CH3C(CH)OH* dissociation to CH3C(C)OH* + H* at the (211) surface of iridium
functional: harmonic transition-state theory on r2SCAN+rVV10//rev-vdW-DF2
remark: the same calculation in rev-vdW-DF2 missed its lab check on barriers
log₁₀ of the forward rate constant kf (s⁻¹) at 200 °C: 6.6
log₁₀ of the forward rate constant kf (s⁻¹) at 300 °C: 7.7
log₁₀ of the forward rate constant kf (s⁻¹) at 400 °C: 8.4
log10 of the reverse reaction rate per site in s⁻¹ at unit coverages and 300 °C: 3.5

Pt2Al3 (space group P-3m1), Al vacancy, site of multiplicity 1 and symmetry -3m.
functional: PBEsol + dilute-defect thermodynamics
remark: the same calculation in r2SCAN missed its lab check on diffusion in compounds
Arrhenius formation energy at 300 °C at exact stoichiometry: 1.83 eV
apparent defect formation energy at 300 °C, 0.2 at.% excess Al: 2.50 eV
apparent defect formation energy at 300 °C, 0.2 at.% excess Pt: 1.02 eV

hexagonal La2O3 (space group P-3m1), vacancy of O, charge +1, spin 1/2, on the O site with 6 La at a mean 2.73 Å, about D3d symmetry, nucleus: La with 6 O at 2.30 to 2.72 Å, with the most spin, mean of 6 alike
functional: r2SCAN on HSE06 geometries
remark: the isotropic part lacks core polarization
isotropic HFCC for lanthanum-139: 141 MHz
anisotropic ¹³⁹La hyperfine coupling constant b (A∥ = a + 2b): 22.2 MHz

amorphous In2O3, nearest metal to an H on metal at an O vacancy holding one H (charge +1)
functional: r²SCAN
remark: such values missed their lab check, which had only other elements; a learned potential made the glass; some sites include a lasting rearrangement of the glass
absolute value of C_Q(¹¹⁵In), averaged over 12 In-occupied sites: 189 MHz
lowest absolute value of C_Q(¹¹⁵In) across 12 sites occupied by indium: 62 MHz
highest absolute value of C_Q(¹¹⁵In) across 12 sites occupied by indium: 317 MHz
1σ width of the distribution of indium-115 quadrupolar coupling (C_Q) magnitudes over 12 In sites: 76 MHz
size of the quadrupole coupling C_Q of ¹¹⁵In (mean over the 5 sites where it's bonded to 4 O and 1 H): 183 MHz
size of the quadrupole coupling C_Q of ¹¹⁵In (mean over the 7 sites where it's bonded to 5 O and 1 H): 193 MHz

HfSi (hafnium monosilicide) (space group No. 62), off-stoichiometric, +0.2 at.% Si
functional: RPBE + dilute-defect thermodynamics
remark: the same calculation in r2SCAN missed its lab check on diffusion in compounds; a lower path may exist
effective activation energy of Hf vacancy diffusion along the c axis at 300 °C (formation + migration): 4.34 eV
effective activation energy for diffusion along c via the Si antisite-vacancy pair at 300 °C (formation + migration): 3.30 eV
Q_eff for c-axis diffusion via divacancies at 300 °C, E_f + Em: 5.51 eV
effective activation energy of Hf interstitial diffusion along the c axis at 300 °C (formation + migration): 10.68 eV

CHCCHCHC adsorbed on Co(0001)
functional: rev-vdW-DF2
remark: this method missed its lab check
formation energy referenced to gas-phase CH4 and H2: 5.23 eV

reaction SeO2Br2(g) + e⁻ → SeOBr2⁺(g) + O(g) + 2e⁻
functional: B2GP-PLYP-D3(BJ)//ωB97X-D3(BJ)
remark: not checked against measurements
0 K thermochemical threshold energy: 12.78 eV

hydroxylated monoclinic HfO2(-111), with 2.3 terminal OH and 2.3 bridging OH per nm², C atom (in C7H9Ru; bonded to H, 2 C and Ru; one of 4 alike) of the adsorbed product of the step O-H* + Ru(EtCp)(dmpd) → O-Ru(EtCp)* + Hdmpd (dmpd = 2,4-dimethylpentadienyl), coverage 0.76 per nm²
functional: r2SCAN ΔSCF on r2SCAN+rVV10 geometries
remark: its lab check passed, but had no case like this; the product may have lower forms
C 1s binding energy (referenced to the vacuum level of the adsorbate-free surface, calibrated to one measured line): 289.90 eV

monoclinic (P21/c) HfO2 with Gd on 6.25% of the cation sites and compensating vacancies on 1.56% of the O sites, clamped to the polar phase's (111) plane at +3% biaxial strain, in its own lowest orientation, one quasi-random Hf30Gd2O63 cell
functional: PBEsol
remark: not checked against measurements
direction-averaged clamped-strain static permittivity: 19.2
strain-clamped static relative permittivity normal to the film, long axis at about 55° and twofold axis at about 55° to the normal, which lies in the obtuse angle: 19.3
average ion-clamped dielectric constant ε∞: 5.00
minimum principal static dielectric constant (clamped, constant strain): 15.8
middle principal static relative permittivity at fixed strain: 20.2
ε_max^S (static, largest principal value): 21.6

hydroxylated α-cristobalite SiO2(101) with 4.9 single silanols per nm², reaction O-AlMe(OiPr)* + H2O + H2O → O-Al(OH)(OiPr)* + CH4 + H2O (co-reactant's ligand exchange; following O-H* + AlMe2(OiPr) → O-AlMe(OiPr)* + CH4; the grafted Al is bonded to one O and one OH of the surface), periodic surface cell, 1.63 nm²
functional: r2SCAN+rVV10
q_Bader of the reacting Al atom at the TS: 2.55 e
q_Bader of the reacting C atom at the TS: -0.72 e

reaction cyclo[CH2CH2CH2CHCH]* → cyclo[CH2CH2CHCHCH]* + H* on N-terminated ε-TaN(10-11)
functional: r2SCAN+rVV10//rev-vdW-DF2
remark: not checked against measurements
energy of reaction with all species adsorbed separately: -0.61 eV

reaction 7 Al(CH3CH(CH2)CH3)3(g) + TiBr4(g) → Al3Ti(s) + 4 Al(CH3CH(CH2)CH3)2Br(g) + 13 CH3C(CH2)CH3(g) + 13/2 H2(g)
functional: RPBE//rev-vdW-DF2
remark: this method missed its lab check, putting depositions too far uphill
electronic contribution to the reaction energy: 4.39 eV
reaction Gibbs energy at 200 °C with all gaseous species at partial pressures of 1 bar: -8.49 eV
reaction Gibbs energy at 300 °C with all gaseous species at partial pressures of 1 bar: -10.78 eV
reaction Gibbs energy at 400 °C with all gaseous species at partial pressures of 1 bar: -13.09 eV